Simulation summary

| crystal | system | method | remark | ¹¹⁵In quadrupolar coupling constant C_Q [MHz] |
|---|---|---|---|---|
| amorphous phase of InGaZnO4 (3 K/ps quench) | In atom (bonded to 4 O; to 5 O without the defect; 2.48 Å from the defect) at an O vacancy (charge +2; the missing O was bonded to 2 In, 1 Ga and 1 Zn; nearest metals In at 2.4 Å, In at 2.5 Å, Zn at 2.5 Å, Ga at 2.9 Å and Ga at 3.4 Å) | HSE06 on r2SCAN geometries | such values missed their lab check, which had only other elements; a learned potential made the glass | 336 |